DFT results

When Rh7Ga in Fm-3m (+1.6% uniaxial strain along [001]) is calculated with GFN1-xTB (tight binding), the V/N is 14 Å³ per atom.